Simulation summary

At the r2SCAN ΔSCF on r2SCAN+rVV10 geometries level, a C atom (in C4H14N3Sn; bonded to 3 H and N; one of 4 alike) of the adsorbed product of the step O-Sn(NMe2)3* + NH3 → O-Sn(NH2)(NMe2)2* + HNMe2 (earlier: Sn(NMe2)4 binds at O-H and loses NMe2 as HNMe2) on α-cristobalite SiO₂(101) with 4.9 Q³ silanols/nm² (coverage 0.61 per nm²) (remark: its lab check passed, but had no case like this; the product may have lower forms) shows a C 1s binding energy (referenced to the vacuum level of the adsorbate-free surface, calibrated to one measured line) of 291.34 eV.